Compound & Space group & Method & Result \\
\hline
monoclinic CaAc2ZrTe6 & P2_1/c, No. 14 & HSE06 hybrid DFT & calculated minimum direct band gap 1.29 eV \\
(10-11)-oriented rhombohedral ordered Mg12InTe6.5Se6.5 surface & R3, No. 146 & r2SCAN meta-GGA & specific surface energy 0.44 J/m2 \\